Simulation summary

Formula, Space group, Case, Functional, Remark, E_form [eV atom⁻¹]
orthorhombic Ti8Al5Ga, Immm, -, r²SCAN, -, -0.4
tetragonal ZrPd2Zn2, P4/mbm, -, HSE, doubtful: it includes the strain energy of another functional's geometry, -0.6
RbNa4I5, C2/m, -, LDA, doubtful: it includes the strain energy of another functional's geometry, -1.7
trigonal TiMoN2, P-3m1, -, GGA-PBEsol, -, -1.2
tetragonal LuBiO4, I4_1/a, -, AM05, doubtful: it includes the strain energy of another functional's geometry, -1.9
orthorhombic Ca2PtO4, Pbam, -, LDA, doubtful: it includes the strain energy of another functional's geometry, -2.4
ScInAl, P-6m2, -, LDA, doubtful: it includes the strain energy of another functional's geometry, -0.4
monoclinic SnGeS2, P2_1/c, -, rev-vdW-DF2, -, -0.5
monoclinic Mn2Fe, C2/c, -, vdW-DF-cx, doubtful: it includes the strain energy of another functional's geometry, -0.1
Ag5Cu2, R-3m, -, r2SCAN+SOC, doubtful: it includes the strain energy of another functional's geometry, 0.1
tetragonal Ti2Cr, I4/mmm, -, BLYP, doubtful: it includes the strain energy of another functional's geometry, 0.0
orthorhombic Ti4PdPt3, Fmm2, -, GGA-PBEsol, -, -0.9
Ti4CO, I41md, -, HSE, doubtful: it includes the strain energy of another functional's geometry, -1.4
hexagonal Ga2AlN2P, P6_3mc, -, WC, doubtful: it includes the strain energy of another functional's geometry, -0.6
Rb2AgCoCl6, P-3m1, -, r²SCAN, -, -1.4
monoclinic Mo2SeTe3, P2/m, "two-dimensional structure, 1L", HSE, doubtful: it includes the strain energy of another functional's geometry, -0.4